Simulation summary

Fe14IrGe [Cmmm] / r2SCAN / magnetisation 2.30 T / spin polarisation at Fermi level -45 %
K4CeAc3S8 [R-3m] / r2SCAN+rVV10 / magnetisation 0.024 T
KNaNbF6 [C2/c] / r2SCAN / magnetisation 0.075 T
cesium calcium plutonium oxide Cs3Ca2PuO6 [C2/m, #12] / r2SCAN / magnetisation 0.16 T
SrCo(SeO4)2 [R-3] / r2SCAN+U / magnetisation 0.23 T
intermetallic V2CoAl [I4/mmm, #139] / r2SCAN / magnetisation 0.18 T / spin polarisation at Fermi level -22 %
intermetallic Gd3Rh2Ag [P4/mmm, #123] / r2SCAN / magnetisation 1.92 T / spin polarisation at Fermi level 12 %
NaNpSnBr6 [P-31c] / r2SCAN+U / magnetisation 0.15 T
AuRuF6 [R-3] / r2SCAN / magnetisation 0.30 T
intermetallic FeCo2Al4 [I4/mmm, #139] / r2SCAN / magnetisation 0.028 T / spin polarisation at Fermi level -48 %
manganese palladium germanide Mn3Pd12Ge [P4/mmm, #123] / r2SCAN / magnetisation 0.73 T / spin polarisation at Fermi level -27 %
cerium magnesium palladium phosphide CeMgPd5P2 [P4/mmm, #123] / r2SCAN / magnetisation 0.078 T / spin polarisation at Fermi level 9 %
sodium chromium uranium selenide Na4Cr3USe8 [R-3m, #166] / r2SCAN / magnetisation 0.39 T / spin polarisation at Fermi level 100 %
lithium chromium vanadium oxide LiCrV2O7 [C2, #5] / r2SCAN+U / magnetisation 0.27 T
intermetallic Y10PtAl3 [P63/mmc, #194] / r2SCAN / magnetisation 0.064 T / spin polarisation at Fermi level 4 %
rubidium potassium plutonium fluoride Rb2KPuF6 [C2/m, #12] / r2SCAN / magnetisation 0.28 T
vanadium oxide V5O12 [P1, #1] / r2SCAN+U / magnetisation 0.062 T
β-NiZn [Pm-3m] / r2SCAN / magnetisation 0.097 T / spin polarisation at Fermi level 11 %
Zr3Ni12Ga [P4/mmm] / r2SCAN / magnetisation 0.014 T / spin polarisation at Fermi level -55 %
calcium indium vanadium fluoride CaInVF6 [P312, #149] / r2SCAN+U / magnetisation 0.15 T
calcium manganese oxide CaMn2O4 [I41/a, #88] / r2SCAN+U / magnetisation 1.09 T
Tl3Pu2VSe6 [C2/m] / r2SCAN+rVV10 / magnetisation 0.42 T / spin polarisation at Fermi level 100 %
lithium strontium plutonium bromide LiSrPuBr6 [P-31c, #163] / r2SCAN+U / magnetisation 0.19 T
Mn3O4F2 [P21/c, #14] / r2SCAN+U / magnetisation 1.35 T